DFT results

Formula; Symmetry; Theory; Result
PbMnIrO₆; P3̄1c, #163; r2SCAN+U; "mean Bader charge (Pb) 1.62 e; mean Bader charge (Mn) 2.00 e; mean Bader charge (Ir) 2.22 e; mean Bader charge (O) -0.97 e"
La₆As₅S; C2/m, #12; r2SCAN+rVV10; "mean Bader charge (La) 1.67 e; mean Bader charge (As) -1.71 e; mean Bader charge (S) -1.44 e"
Ba₃Mg₄Ga₄; Immm, #71; r2SCAN; "mean Bader charge (Ba) 1.10 e; mean Bader charge (Mg) 1.21 e; mean Bader charge (Ga) -2.04 e"
Li₂SrCaCl₆; R3, #146; r2SCAN+rVV10; "mean Bader charge (Li) 0.91 e; mean Bader charge (Sr) 1.64 e; mean Bader charge (Ca) 1.61 e; mean Bader charge (Cl) -0.85 e"
La₆CoAg₂N; P2₁/c, #14; r2SCAN; "mean Bader charge (La) 1.12 e; mean Bader charge (Co) -1.55 e; mean Bader charge (Ag) -1.67 e; mean Bader charge (N) -1.82 e"
MgAu₈Ga₂; P1̄, #2; r2SCAN; "mean Bader charge (Mg) 1.65 e; mean Bader charge (Au) -0.40 e; mean Bader charge (Ga) 0.78 e"
LaNiRhAsP; P4/nmm, #129; r2SCAN; "mean Bader charge (La) 1.58 e; mean Bader charge (Ni) -0.15 e; mean Bader charge (Rh) -0.31 e; mean Bader charge (As) -0.50 e; mean Bader charge (P) -0.61 e"
Ca₂Mg₂Al₁₅; R3̄m, #166; r2SCAN; "mean Bader charge (Ca) 1.35 e; mean Bader charge (Mg) 1.51 e; mean Bader charge (Al) -0.38 e"
Li2ScIO6; R3; r2SCAN; "mean Bader charge (Li) 0.90 e; mean Bader charge (Sc) 2.16 e; mean Bader charge (I) 3.73 e; mean Bader charge (O) -1.28 e"
Sr₂MgIr₃Ga₄; P4̄m2, #115; r2SCAN; "mean Bader charge (Sr) 1.39 e; mean Bader charge (Mg) 1.52 e; mean Bader charge (Ir) -1.52 e; mean Bader charge (Ga) 0.07 e"
Zr₄FePt; P4/mcc, #124; r2SCAN; "mean Bader charge (Zr) 0.90 e; mean Bader charge (Fe) -1.69 e; mean Bader charge (Pt) -1.90 e"
LiEuCo₄P₄; P4/mmm, #123; r2SCAN; "mean Bader charge (Li) 0.89 e; mean Bader charge (Eu) 1.38 e; mean Bader charge (Co) 0.09 e; mean Bader charge (P) -0.66 e"
C₁₂H₁₅N₃O₇S; P2₁, #4; r2SCAN+rVV10; "mean Bader charge (C) 0.35 e; mean Bader charge (H) 0.37 e; mean Bader charge (O) -1.31 e; mean Bader charge (N) -1.33 e; mean Bader charge (S) 3.36 e"
Mg6PtIn2; P-62m; r2SCAN; "mean Bader charge (Mg) 1.46 e; mean Bader charge (Pt) -4.01 e; mean Bader charge (In) -2.37 e"
La₂Cu₄GaSn₃; P4̄m2, #115; r2SCAN; "mean Bader charge (La) 1.51 e; mean Bader charge (Cu) -0.44 e; mean Bader charge (Ga) -0.18 e; mean Bader charge (Sn) -0.36 e"
LiMn2Cr3O8; R3m; r2SCAN+U; "mean Bader charge (Li) 0.90 e; mean Bader charge (Mn) 1.76 e; mean Bader charge (Cr) 1.85 e; mean Bader charge (O) -1.25 e"
In₃ThCl₇; Cm, #8; r2SCAN+rVV10; "mean Bader charge (In) 0.81 e; mean Bader charge (Th) 2.61 e; mean Bader charge (Cl) -0.72 e"
Cs2Pd3S4; Fmmm; r2SCAN+rVV10; "mean Bader charge (Cs) 0.81 e; mean Bader charge (Pd) 0.28 e; mean Bader charge (S) -0.61 e"
FeCoAs; P6̄2m, #189; r2SCAN; "mean Bader charge (Fe) 0.66 e; mean Bader charge (Co) -0.02 e; mean Bader charge (As) -0.63 e"
CuTiTe2; P21/m; r2SCAN; "mean Bader charge (Cu) 0.15 e; mean Bader charge (Ti) 1.40 e; mean Bader charge (Te) -0.77 e"
Ag₅TeO₆; C2/m, #12; r2SCAN; "mean Bader charge (Ag) 0.71 e; mean Bader charge (Te) 3.28 e; mean Bader charge (O) -1.14 e"
K₂CeI₄Br₂; C2/m, #12; r2SCAN+rVV10; "mean Bader charge (K) 0.87 e; mean Bader charge (Ce) 1.91 e; mean Bader charge (I) -0.59 e; mean Bader charge (Br) -0.64 e"
NiPtIn₄; P4/mmm, #123; r2SCAN; "mean Bader charge (Ni) -0.64 e; mean Bader charge (Pt) -1.30 e; mean Bader charge (In) 0.48 e"
Y₄NiIn₃; P4/mmm, #123; r2SCAN; "mean Bader charge (Y) 1.42 e; mean Bader charge (Ni) -1.69 e; mean Bader charge (In) -1.33 e"